{"formula": "a-InGaZnO4 cooled at a rate of 270 × 10¹² K/s", "case": "In atom (bonded to 6 O; 3.76 Å from the defect) at interstitial H (charge -1; as H on metal; nearest metals Zn at 1.7 Å, In at 1.8 Å, Ga at 3.0 Å, Zn at 3.0 Å and Ga at 3.5 Å)", "xc": "HSE06 on r2SCAN geometries", "remark": "such values missed their lab check, which had only other elements; a learned potential made the glass; usually not the lowest form at this charge", "C_Q (e²qQ/h) of ¹¹⁵In [MHz]": -188}